{"compound": "4H-SiC", "space_group": "P6₃mc", "system": "Si-H pair (Si_{C}–Hᵢ), 4H polytype, charge +1, Cs symmetry, local vibrational mode: the 3rd highest of 3, mostly of atoms other than the defect's H, in a phonon gap", "method": "r²SCAN", "remark": "its lab check passed, but had no case like this", "Δω_harm (H→D at the defect) [cm⁻¹]": -5.0, "ν(H)/ν(D) (harmonic, H → D at the defect)": 1.007, "²⁸Si→³⁰Si isotope shift of the harmonic frequency for one Si atom 1.48 Å from the defect's H [cm⁻¹]": -8.4}
{"compound": "w-AlN:Lu with Lu at 16.7% of cation sites", "system": "(0001) film, ε_xx = ε_yy = -3%, single SQS cell (Al₄₀Lu₈N₄₈)", "method": "r2SCAN+rVV10", "remark": "this method missed its lab check", "square of the thickness-mode electromechanical coupling factor k_t [%]": 3.9}
{"compound": "polar orthorhombic (Pca21) HfO2 with Y on 6.25% of the cation sites, Sc on 6.25% of the cation sites and compensating vacancies on 3.12% of the O sites", "system": "stress-free, one quasi-random Hf28Y2Sc2O62 cell, uniform polarization reversal with the polar and spacer layers swapping roles", "method": "GGA-PBEsol", "remark": "not checked against measurements", "ferroelectric switching energy barrier [meV per formula unit]": 42.6, "total energy change on polarization reversal with the dopant configuration frozen [meV per formula unit]": 18.4, "P_s = ΔP/2 along the c axis [μC cm⁻²]": 45.2}
{"compound": "isolated neutral Ne–Ru atom pair", "system": "lowest electronic state found, head-on collision, vs. center-of-mass energy", "method": "scalar-relativistic MP2", "remark": "not checked against measurements", "r_min at 1 eV [angstrom]": 2.072, "r_min at 3 eV [angstrom]": 1.765, "r_min at 10 eV [angstrom]": 1.448, "r_min at 30 eV [angstrom]": 1.190, "r_min at 100 eV [angstrom]": 0.915, "r_min at 300 eV [angstrom]": 0.682}
{"compound": "amorphous indium gallium oxide with an atomic In:Ga ratio of 3:1", "system": "O atom (neighbours Ga at 1.84 Å (which has 4 O), In at 2.11 Å (5 O), In at 2.21 Å (6 O); 2.57 Å from the defect) at an O vacancy (charge 0; the missing O was bonded to 2 In and 2 Ga; nearest metals Ga at 1.8 Å, In at 1.9 Å, Ga at 2.2 Å, In at 2.7 Å and Ga at 3.3 Å)", "method": "r2SCAN with a full core hole", "remark": "such values missed their lab check; a learned potential made the glass; it may ionize in a larger cell", "O K-edge absorption onset shift relative to the same atom without the defect [eV]": 0.03, "change in oxygen K-edge X-ray absorption centroid energy from that of the same atom without the defect [eV]": 0.06}
{"compound": "amorphous SiO₂ surface model (OH coverage = 4.1 nm⁻²)", "system": "band of the antisymmetric C-H stretch of CH3 bonded to O (4 modes per cell) at the reacting site after the step O-H* + Si(nPr)(OMe)3 → O-Si(nPr)(OMe)2* + MeOH, 1.5 nm² supercell", "method": "r2SCAN+rVV10", "remark": "not checked against measurements; one small patch, and a learned potential made the glass; the product may have lower forms", "per-cell infrared absorption intensity for light polarized normal to the surface [km/mol]": 14}
{"compound": "rearranged form of fluorinated wurtzite ZnO(10-10), with F, after adsorbing 3.0 HF per nm²", "system": "removal of one surface atom as ZnF2(g), 1.34 nm² cell", "method": "HSE06//r2SCAN+rVV10", "remark": "not checked against measurements; a rebuilt layer, which a real surface needn't reach; an upper bound", "minimum removal energy over the sites sampled, any ligands coming from the surface [eV]": 2.78}
{"compound": "the gas-phase ligand exchange NiCp2 + AlH3 → NiHCp + AlH2Cp", "method": "PW6B95-D3(BJ)//ωB97X-D3(BJ)", "remark": "not checked against measurements", "Δ_rH(298 K) [kJ/mol]": 81.7}
{"compound": "TaNiP", "space_group": "Pnma", "system": "structure optimized with r2SCAN, axes chosen so that c > a > b", "method": "HSE", "specific Sharvin conductance, (111) plane [×10¹⁵ S/m²]": 0.162}
{"compound": "Ge–Si bond oxidation in GeH(OH)₂-SiH₃ (SiGe model cluster) by aqueous HO₂⁻", "system": "extra explicit H2O: 3, etchant: 1 mol/L, reaction type: multistep oxidation", "method": "PBE0-D3(BJ)/SMD//B3LYP-D4", "remark": "this method missed its lab check", "G(reactant complex) − G(separated reactants) at 25 °C [kJ/mol]": 8.1, "G(TS1) − G(separated reactants) for Si–O formation at 25 °C [kJ/mol]": 21.4, "free energy of the intermediate before bond cleavage with respect to the isolated reactants at 25 °C [kJ/mol]": 5.3, "Gibbs energy of the second transition state relative to the separated reactants (Ge-O forms, Ge-Si breaks and O-O breaks, 25 °C) [kJ/mol]": 25.4, "product-complex free energy at 25 °C, referenced to the free reactants [kJ/mol]": -449.0}
{"compound": "reaction Al(dmap)I2* → Al(dmap)I* + I* on Al-terminated θ-CuAl2(001)", "system": "dmap: 1-dimethylamino-2-propoxide", "method": "optB88-vdW//rev-vdW-DF2", "remark": "the same calculation in rev-vdW-DF2 missed its lab check", "E_a from the adsorbed reactant [eV]": 0.04, "E_a,app (from the gas-phase reactant) [eV]": -2.23}
{"compound": "beta-Si3N4", "space_group": "P63/m", "system": "B on Si's site, charge -1, Cs symmetry", "method": "r²SCAN", "average distance between the defect B atom and 4 neighboring N atoms [angstrom]": 1.620, "net integrated spin magnetization [Bohr magnetons]": 0}
{"compound": "low-density amorphous InGaZnO₄ (4.75 g/cm³)", "system": "O atom (of a hydroxyl; neighbours Ga at 1.96 Å (which has 3 O), Ga at 2.17 Å (5 O), In at 2.22 Å (5 O); H at 1.002 Å; 1.0 Å from the defect) at an O vacancy holding two H (charge +2; as one H on metal and a hydroxyl; the missing O was bonded to 1 Ga and 2 Zn; nearest metals Ga at 1.8 Å, Zn at 2.5 Å, Zn at 2.8 Å, In at 3.1 Å and Ga at 3.7 Å)", "method": "r²SCAN", "remark": "such values missed their lab check; a learned potential made the glass", "C_Q (e²qQ/h) of ¹⁷O [MHz]": -3.78, "EFG asymmetry parameter η": 0.28}
{"compound": "an O vacancy holding one H in amorphous In2O3", "method": "HISS", "remark": "a learned potential made the glass; not checked against measurements; only 7 of 21 sites gave a value; leaves out levels buried in the valence band; some of its traps are shallow in r2SCAN, and may ionise in a larger cell", "standard deviation across sites of the occupied Kohn–Sham defect state energy, in the -1 charge state [eV]": 0.41}
{"compound": "Ta grain boundary (bcc, Σ25, symmetric tilt, rotation axis [001], plane (710))", "method": "RPBE", "remark": "not checked against measurements", "work of separation [J/m²]": 3.75}
{"compound": "CuAu-I ordered In₀.₅Ga₀.₅As", "space_group": "P4̄m2", "system": "Si-vacancy pair (Si_{In}–v_{Ga}), ordered phase of the alloy, minimum-energy defect configuration at each q", "method": "r²SCAN", "remark": "not checked against measurements", "lowest principal value of the elastic dipole tensor for q = -2, E_F = E_VBM (positive = expansive) [eV]": -13.3, "second-largest principal value of the elastic dipole tensor P_ij at q = -2 with the Fermi level at the valence band edge (positive sign for expansion) [eV]": -12.1, "most positive principal value of the elastic dipole tensor for charge state -2, Fermi level pinned at the VBM (positive for an expansive defect) [eV]": -9.4}
{"compound": "transition state for gas-phase oxidative addition of HCl to CuI to give CuHClI", "system": "on the triplet potential energy surface", "method": "ωB97X-D3(BJ)", "breaking Cl–H bond length [angstrom]": 1.42, "MBO of the breaking Cl–H bond": 0.65, "distance between the Cu and Cl atoms of the bond being made [angstrom]": 2.64, "forming-bond Cu-Cl Mayer BO": 0.32, "distance between the Cu and H atoms of the bond being made [angstrom]": 1.83, "forming-bond Cu-H Mayer BO": 0.35}
{"compound": "substitutional Mn at a lattice site 0.7 Å below the stepped Mo(321) surface", "method": "rev-vdW-DF2", "remark": "this method missed its lab check on pure metals; reference state: its moment differs between functionals, so its structure may too", "seg. energy (ref. like site at depth 4.0 Å, negative favors this site) [eV]": -0.41}
{"compound": "nitrided SiO₂ on the (0001) and (000-1) faces of 4H-SiC", "system": "Si atom (bonded to 4 C at 1.88 to 1.94 Å; 2.1 Å from the defect's centre; 3.1 Å into the 4H-SiC from the interface at the Si face (0001) of 4H-SiC) at interstitial H (charge +1; 4.5 Å into the 4H-SiC from the interface at the Si face (0001) of 4H-SiC) in a stack", "method": "HSE", "remark": "one small model of the interface", "IAO-derived net atomic charge q(Si) in the ground state [e]": 1.06}
{"compound": "isolated neutral F–In atom pair", "system": "lowest electronic state found, head-on collision, vs. center-of-mass energy", "method": "scalar-relativistic PBE0", "remark": "not checked against measurements", "r_min at 1 eV [angstrom]": 1.472, "r_min at 3 eV [angstrom]": 1.427, "r_min at 10 eV [angstrom]": 1.321, "r_min at 30 eV [angstrom]": 1.162, "r_min at 100 eV [angstrom]": 0.923, "r_min at 300 eV [angstrom]": 0.693}
{"compound": "gas-phase reaction GeCl3(acac) → GeCl3 + acac", "system": "acac: acetylacetonato", "method": "CCSD(T)//PBE0-D3(BJ)", "remark": "not checked against measurements", "BDE_298 [kJ/mol]": 294.6}
{"compound": "isolated neutral Ba–Lu atom pair", "system": "lowest-lying state found, measured from the free-atom dissociation limit", "method": "scalar-relativistic PBE0", "remark": "not checked against measurements", "interaction potential at an internuclear distance of 0.9 Å [eV]": 468.4, "interaction potential at an internuclear distance of 1 Å [eV]": 301.1, "interaction potential at an internuclear distance of 1.1 Å [eV]": 197.2, "interaction potential at an internuclear distance of 1.2 Å [eV]": 132.0, "interaction potential at an internuclear distance of 1.3 Å [eV]": 89.49, "interaction potential at an internuclear distance of 1.4 Å [eV]": 61.06}
{"compound": "bare Ru(0001) slab", "system": "reaction [C6H17N2Si]* + TiCl4 → Cl* + [C6H17N2Si]TiCl3* at a full inhibitor layer of bis(dimethylamino)dimethylsilane (bound by SiMe2(NMe2)2 → SiC6H17N2* + ½ H2; 1.9 per nm²), 1.57 nm² surface unit cell", "method": "r2SCAN+rVV10", "remark": "not checked against measurements; from a constrained structure, not a true saddle; the adsorbed precursor is ionized, so this holds only at about one per cell", "activation barrier relative to the adsorbed state [eV]": 0.35}
{"compound": "clean (010) face of orthorhombic NiSi (Pnma, shortest axis b)", "system": "surface Ni atom (bonded to 4 Si, and to Mo of the adsorbate; 0.1 Å below the adsorbate-free surface's top heavy atom) beside reacted MoF6 (split into F4Mo (on Ni and Si) and 2 × F (on Si)), adsorption density 0.89 nm⁻²", "method": "r2SCAN+rVV10", "remark": "the thin slab distorts; the surface is metastable, as it has a lower form; other products may be lower", "min. Ni-Si bond distance [angstrom]": 2.28, "distance from Ni to its farthest bonded Si neighbor [angstrom]": 2.42, "surface–adsorbate Ni–Mo bond length [angstrom]": 2.78}
{"compound": "the gas-phase dissociative electron attachment e⁻ + S2F2 → SSF + F⁻", "system": "parent molecule: disulfur difluoride", "method": "PBE0-D3(BJ)//ωB97X-D3(BJ)", "remark": "not checked against measurements", "thermodynamic threshold energy at 0 K [eV]": -0.13}
{"compound": "gaseous Ti(vinyl)Cl3", "method": "PBE0-D3(BJ)", "distance from the central Ti to the ligand C atom [angstrom]": 2.012, "distance from the central Ti to the ligand Cl atom [angstrom]": 2.176, "IAO charge on the central Ti [e]": 1.23, "net atomic charge of the central titanium atom by Bader partitioning [e]": 2.02}
{"compound": "NEt3 adsorbed on bare RuO2(110)", "system": "coverage 0.85 per nm², intact", "method": "rev-vdW-DF2", "remark": "the same calculation in r2SCAN+rVV10 missed its lab check", "E_ad (negative values indicate attraction to the surface) [eV]": -1.61}
{"compound": "aqueous cleavage of the Si-H bond of Si-H on the dimer of a nine-atom cage cut from Si(100) and capped with H (a cluster model of silicon) by HF", "system": "direct mechanism with no adduct intermediate, 3 additional explicit waters, etchant concentration 1 mol/L", "method": "ωB97M-V/C-PCM//B3LYP-D4", "remark": "this method missed its lab check", "ΔG‡ at 25 °C (maximum rise in G from the reactants or any prior minimum) [kJ/mol]": 130.4, "log10 of the per-bond transition state theory rate in s⁻¹ at 25 °C in 1 M etchant": -10.0}
{"compound": "amorphous phase of In-Ga-Zn-O with 4:2:3 cation stoichiometry", "system": "In atom (neighbours O at 2.10, 2.11, 2.13, 2.15 and 2.26 Å; nearest metal Ga at 3.10 Å; 2.26 Å from the defect) at an O vacancy (charge +2; the missing O was bonded to 4 In; nearest metals In at 2.3 Å, In at 2.3 Å, In at 2.6 Å, In at 2.6 Å and In at 3.3 Å)", "method": "LAK on r2SCAN geometries", "remark": "such values missed their lab check, which had only other elements; a learned potential made the glass", "QCC C_Q for In-115 [MHz]": -228, "EFG asymmetry parameter η": 0.24}
{"compound": "Pt₅GaP", "space_group": "P4/mmm", "system": "r2SCAN-relaxed structure", "method": "HSE06 + Boltzmann transport with a constant mean free path", "remark": "the same calculation in r2SCAN missed its lab check; the lattice has imaginary phonons at 295 K in one or more functionals; a component's sign depends on the scattering that is assumed", "ordinary low-field Hall coefficient R_H for B ∥ a at 295 K (negative for electrons) [×10⁻¹⁰ m³/C]": -1.70, "low-field ordinary R_H (295 K, H ∥ c) [×10⁻¹⁰ m³/C]": 28.8, "ordinary R_H at 295 K (low-field limit, directional average, negative if electron-like) [×10⁻¹⁰ m³/C]": 8.48}
{"compound": "gas-phase ion-pair formation e⁻ + GaBr3(SMe2) → GaBr3⁻ + Me2S⁺ + e⁻", "method": "PBE0-D3(BJ)//ωB97X-D3(BJ)", "remark": "not checked against measurements", "thermodynamic threshold energy at 0 K [eV]": 7.55}
{"compound": "gaseous GeMe(NH2)⁺", "system": "doublet, cation of: amido(methyl)germanium", "method": "ωB97X-D3(BJ)", "Ge–C distance [angstrom]": 1.959, "Ge–N distance [angstrom]": 1.751, "C–Ge–N angle [°]": 117}